We ran r²SCAN on a nearest-neighbor F_{C}–N_{C} pair in 4H-SiC (in its lowest form at each charge) (remark: not checked against measurements) and found that its Ω_rel for q = -1 with E_F at the valence-band maximum is 6.3 Å^3, its relaxation volume of the defect with charge -1, electron chemical potential at the CBM is 5.9 Å^3, its biaxial strain coefficient of the formation energy ((001) plane, tensile strain positive) in charge state -1, Fermi energy at the valence-band maximum is -14 meV/%, its strain sensitivity of the defect formation energy under [100] uniaxial tensile stress, signed minimum over orientations (q = -1, Fermi level at VBM) is -27 meV/% and its formation energy change per unit tensile strain under [100] uniaxial stress, highest value over orientations, q = -1, E_F at the valence band maximum is 24 meV/%.

We ran DD-r²SCAN on a nearest-neighbor F_{O}–Mg_{Hf} pair in baddeleyite-type HfO₂ (in its lowest form at each charge) (remark: not checked against measurements) and found that its Ω_rel for q = -1 with E_F at the valence-band maximum is 1.4 Å^3, its relaxation volume of the defect with charge -1, electron chemical potential at the CBM is 0.1 Å^3, its biaxial strain coefficient of the formation energy ((001) plane, tensile strain positive) in charge state -1, Fermi energy at the valence-band maximum is 7 meV/% and its ∂E_form/∂ε for [100] uniaxial loading with free lateral relaxation, tensile strain positive, charge -1, Fermi energy at the VBM is -54 meV/%.

We ran r²SCAN on the Ag_{Si} defect in Si-I (in its lowest form at each charge) (remark: the spin is unsure) and found that its Ω_rel for q = -1 with E_F at the valence-band maximum is 3.4 Å^3, its relaxation volume of the defect with charge -1, electron chemical potential at the CBM is 6.2 Å^3, its (dE_f/dε_∥)_min over orientations, (001) biaxial strain, tension positive, q = -1, E_F = E_VBM is -175 meV/%, its maximum dE_f/dε over defect orientations for biaxial tensile strain in the (001) plane, q = -1, E_F at the VBM is 49 meV/%, its strain sensitivity of the defect formation energy under [110] uniaxial tensile stress, signed minimum over orientations (q = -1, Fermi level at VBM) is -82 meV/% and its formation energy change per unit tensile strain under [110] uniaxial stress, highest value over orientations, q = -1, E_F at the valence band maximum is 23 meV/%.